formula & space group & system & functional & result \\
\hline
Sn$_2$Rh & I4/mcm, tetragonal & - & DFT (r2SCAN) & net moment 0.00 μB/atom \\
ZnBeGe$_2$As$_4$ & Pc, monoclinic & - & DFT (r2SCAN) & net moment 0.00 μB/atom \\
FeBa$_3$N$_3$ & P6$_3$/m, hexagonal & neutral missing N atom, N-rich & DFT (r2SCAN) & defect formation energy 2.50 eV \\
Ga$_2$V$_4$C$_3$ & P6$_3$/mmc, hexagonal & - & DFT (r2SCAN) & shear modulus 134 GPa; Young's modulus 331 GPa \\
SnCa$_2$GeTe$_4$ & R$\bar{3}$m, rhombohedral & - & DFT (r2SCAN) & shear modulus 28 GPa; Young's modulus 68 GPa \\
Na8GaAl4HSi6BO26F & P1 & - & hybrid DFT (HSE06) & computed band gap 4.99 eV \\
TaLi$_8$O$_6$ & P$\bar{1}$, triclinic & - & DFT (r2SCAN) & energy of formation -2.19 eV/atom \\
Sr2CO4 & Pnma & - & DFT (r2SCAN) & density 4.96 g/cm³; energy above competing phases 58 meV/atom; cohesive energy 5.76 eV/atom \\
PtNi$_3$Si$_4$ & P2$_1$/m, monoclinic & - & DFT (r2SCAN) & energy of formation -0.53 eV/atom \\
cubic perovskite SrGeO$_3$ & - & neutral missing O atom, O-rich & DFT (r2SCAN) & defect formation energy 3.39 eV \\
Si$_2$O$_3$Cl$_2$ & R$\bar{3}$, rhombohedral & carriers: electrons & HSE06 with spin-orbit coupling where it matters, at 300 K & density-of-states mass of the electrons in HSE06 0.51 mₑ \\
NiP$_2$ & Pbca, orthorhombic & - & DFT (r2SCAN) & bulk modulus 155 GPa \\
Ta$_{10}$Ge$_6$Si & P$\bar{3}$1m, trigonal & - & DFT (r2SCAN) & energy of formation -0.37 eV/atom \\
Cd9Zn2InPTe11 & P3m1 & (10-10) surface & DFT (r2SCAN) & surface energy 0.38 J/m2 \\
Ni$_5$Co$_{12}$Sc$_7$ & P$\bar{4}$3m, cubic & - & DFT (r2SCAN) & volume 13.3 Å³/atom \\
BeIr$_2$Fe & Fm$\bar{3}$m, cubic & neutral missing Fe atom, Fe-rich & DFT (r2SCAN) & defect formation energy 2.69 eV \\
Th$_2$Al$_{16}$Cu$_{12}$TlNaO$_{48}$ & F23, cubic & neutral missing O atom, O-rich & DFT (r2SCAN) & defect formation energy 2.27 eV \\
ScPd2 & I4/mmm & - & DFT (r2SCAN) & net moment 0.00 μB/atom \\
AgY$_5$Lu$_6$O$_{18}$ & P$\bar{1}$, triclinic & - & DFT (r2SCAN) & net moment 0.00 μB/atom \\
NbThN$_3$ & Pnma, orthorhombic & - & hybrid DFT (HSE06) & computed band gap 1.17 eV \\
Zr$_2$N$_2$Te & P$\bar{3}$m1, trigonal & - & hybrid DFT (HSE06) & computed band gap 0.00 eV \\
BeWO4 & F-43m & - & hybrid DFT (HSE06) & computed band gap 6.40 eV \\
Rb8Zn8Mo12O47(O2) & P1 & - & DFT (r2SCAN) & hole self-trapping energy 1.31 eV; depth of the self-trapped hole's level 2.70 eV \\
TaRu$_2$Ge & I4/mmm, tetragonal & - & DFT (r2SCAN) & bulk modulus 261 GPa \\